| formula | symmetry | system | method | result |
|---|---|---|---|---|
| IrFr3F6 | Fm-3m, #225 | neutral V_Ir, supercell of 40 atoms | DFT (r2SCAN) | average outward displacement of the defect's nearest neighbors 0.201 angstrom; maximum host-atom displacement 0.637 angstrom |
| Nb5Ti | Cmmm, #65 | - | DFT (PBEsol) | bulk modulus K 168 GPa |